First-principles data

In at the [-111] Σ13 (431) symmetric tilt grain boundary in bcc Mo, substituting for Mo 2.9 Å from the boundary plane, one solute atom per 1.01 nm² by r²SCAN (remark: this method missed its lab check) => segregation energy from a substitutional site in bulk Mo (negative if bound) -0.01 eV